Ba$_{6}$Mg$_{2}$In [Fmmm, orthorhombic], (110)-oriented surface, t$_{film}$ = 11.2 Å | r2SCAN | work function: 2.40 eV
LiMg$_{3}$W$_{2}$Pd$_{18}$ [I4mm, tetragonal] | MACE-MPA-0 (machine-learned potential) | bulk modulus: 137 GPa